r2SCAN+U+rVV10 predicts that the (011) surface of Mn(H2PO4)2·2H2O in P21/c (ending in half a plane of H4O2 over O, PO, H, HO, O, half a plane of H4O2 and H) has an empty surface states below conduction bottom of 0.26 eV and a tensile surface stress averaged over directions of 0.5 N/m.
r2SCAN+U gives the (100) facet of SrFe<sub>3</sub>(P<sub>2</sub>O<sub>7</sub>)<sub>2</sub> in #14 (top layer a half-occupied layer of FeO<sub>2</sub>, then O) an empty surface states below conduction bottom of 0.87 eV and a tensile surface stress averaged over directions of -0.6 N/m.
r2SCAN gives the (101) facet of K<sub>2</sub>LiAlP<sub>2</sub> (potassium lithium aluminum phosphide) in #72 (top layer KP, then LiAl) an empty surface states below conduction bottom of 0.37 eV and a tensile surface stress averaged over directions of 0.3 N/m.
r2SCAN+U gives the (001) facet of α-FeSO<sub>4</sub> (top layer a half-occupied layer of Fe, then O) an empty surface states below conduction bottom of 0.80 eV and a tensile surface stress averaged over directions of -0.2 N/m.
r2SCAN predicts that the (01-12) facet of LiSr<sub>3</sub>SbO<sub>6</sub> in #167 (top layer a half-occupied layer of LiSr, then O) has an empty surface states below conduction bottom of 1.15 eV and a tensile surface stress averaged over directions of 0.4 N/m.
r2SCAN predicts that the (110) surface of Ca3VN3 in Cmcm (ending in Ca over N and Ca) has an empty surface states below conduction bottom of 0.34 eV and a tensile surface stress averaged over directions of -1.7 N/m.
r2SCAN+U gives the (011) surface of SrFeP2O7 in P21/c (ending in Sr over half a plane of O, Fe and O) an empty surface states below conduction bottom of 0.45 eV and a tensile surface stress averaged over directions of 0.0 N/m.
r2SCAN+U gives the (100) facet of Rb<sub>3</sub>CrF<sub>7</sub> (rubidium chromium fluoride) in #127 (top layer Rb, then F) an empty surface states below conduction bottom of 0.10 eV and a tensile surface stress averaged over directions of 0.2 N/m.
r2SCAN+U predicts that the (0001) facet of Ba<sub>3</sub>MnNb<sub>2</sub>O<sub>9</sub> (barium manganese niobium oxide) in #164 (top layer a half-occupied layer of Mn, then Ba) has an empty surface states below conduction bottom of 0.78 eV and a tensile surface stress averaged over directions of -0.6 N/m.
r2SCAN predicts that the (011) facet of Ba<sub>3</sub>MgGeN<sub>4</sub> in #52 (top layer a half-occupied layer of MgN<sub>2</sub>, then Ba) has an empty surface states below conduction bottom of 0.77 eV and a tensile surface stress averaged over directions of 0.8 N/m.
r2SCAN gives the (001) surface of parakeldyshite (Na2ZrSi2O7) in P-1 (ending in NaO over SiO) an empty surface states below conduction bottom of 1.37 eV and a tensile surface stress averaged over directions of 1.4 N/m.
r2SCAN gives the (131) facet of Mg<sub>6</sub>Se<sub>5</sub>S in #12 (top layer Mg<sub>6</sub>Se<sub>5</sub>S, then Mg<sub>6</sub>Se<sub>5</sub>S) an empty surface states below conduction bottom of 0.12 eV and a tensile surface stress averaged over directions of 1.5 N/m.
r2SCAN predicts that the (110) facet of cubic double perovskite Pb<sub>2</sub>ScTaO<sub>6</sub> (top layer a half-occupied layer of O, then Pb<sub>2</sub>ScTaO<sub>2</sub>) has an empty surface states below conduction bottom of 0.35 eV and a tensile surface stress averaged over directions of 0.8 N/m.
r2SCAN gives the (001) facet of Cu<sub>3</sub>(AsO<sub>4</sub>)<sub>2</sub> in #2 (top layer 2 O, then Cu) an empty surface states below conduction bottom of 0.31 eV and a tensile surface stress averaged over directions of 1.0 N/m.
r2SCAN predicts that the (10-10) facet of RhF<sub>3</sub> (rhodium fluoride) in #167 (top layer RhF<sub>3</sub>, then RhF<sub>3</sub>) has an empty surface states below conduction bottom of 0.89 eV and a tensile surface stress averaged over directions of 0.1 N/m.
r2SCAN gives the (101) facet of LaZn<sub>2</sub>PN<sub>4</sub> in #121 (top layer a half-occupied layer of La, then N) an empty surface states below conduction bottom of 0.73 eV and a tensile surface stress averaged over directions of 2.0 N/m.